First-principles data

Within r2SCAN+rVV10 with HSE06 band edges, fergusonite GdNbO4 (110) covered by trigonal MgAl2C2 (10-11) (remark: 4f levels left out) is found to have a valence band offset of MgAl2C2 with respect to GdNbO4 of 3.90 eV and a conduction band offset of MgAl2C2 with respect to GdNbO4 of 1.24 eV.
Within r2SCAN+rVV10, the cubic NiAl (110)/perovskite YScO3 (001) interface is found to have a minimum atom–atom distance between film and substrate of 1.83 Å and an interface dipole Δ of 1.41 eV.
the interface between ScSr and a-SiO2 was studied in r2SCAN with HSE06 band edges (remark: a learned potential made the glass; doubtful), where its Schottky barrier height for holes equals 6.30 eV.
Within r2SCAN+rVV10, the bcc Ta (100)/cubic LaAlO3 (100) interface, lattice match 2 (remark: this method failed a lab check: work of separation) is found to have an ideal work of separation of 2.18 J/m2.
Within r2SCAN+rVV10 with HSE06 band edges, P6/mmm TiB2(0001) on Pnma BaSi2O5(100) (remark: this method failed a lab check: a barrier's change between two metals on one substrate) is found to have a Schottky barrier height for electrons of 5.59 eV and a Schottky barrier height for holes of 1.09 eV.
Within r2SCAN+rVV10, Aea2 Si2CN4(100) on I4/mmm Ca4Sb2O(001) is found to have an ideal work of separation of 0.926 J/m2, a minimum atom–atom distance between film and substrate of 2.27 Å and an interface dipole Δ of 1.50 eV.
monoclinic Ba2Bi2O5 (100) covered by tetragonal ZrO2 (101) was studied in r2SCAN+rVV10 with HSE06 band edges, where its valence band offset of ZrO2 with respect to Ba2Bi2O5 equals -1.57 eV and its conduction band offset of ZrO2 with respect to Ba2Bi2O5 equals 1.39 eV.
tetragonal Bi2O2Se (101) covered by wurtz-stannite Cu2MgSiS4 (010) was studied in r2SCAN+rVV10 with HSE06 band edges, where its valence band offset of Cu2MgSiS4 with respect to Bi2O2Se equals -0.492 eV and its conduction band offset of Cu2MgSiS4 with respect to Bi2O2Se equals 1.67 eV.
Within r2SCAN+rVV10, Pnma SnSe(100) on R-3m BaTiF6(11-20) is found to have an ideal work of separation of 0.232 J/m2, a minimum atom–atom distance between film and substrate of 3.15 Å and an interface dipole Δ of -0.108 eV.
Within r2SCAN+rVV10, Fm-3m PbS(110) on P-4m2 InGaAs2(100) [zincblende (110)], fit 2 is found to have an ideal work of separation of 1.02 J/m2, a minimum atom–atom distance between film and substrate of 2.56 Å and an interface dipole Δ of -0.602 eV.
Within r2SCAN+rVV10, NiSi2 (111)/single-layer MoS2 is found to have a W_ad (unrelaxed) of 0.373 J/m2, an interfacial spacing of 3.05 Å, a contact work function of 4.67 eV and a vacuum level shift on adding the 2D layer of 0.0931 eV.
Within r²SCAN, tetragonal LaMg6Ge2 (space group P4/mmm) is found to have a D_calc of 3.54 g cm⁻³, a signed distance to the hull of all other phases (positive above) of 32 meV/atom, a crystal binding energy relative to isolated atoms of 2.78 eV/atom and a density of states at the Fermi energy of 0.28 per eV per atom.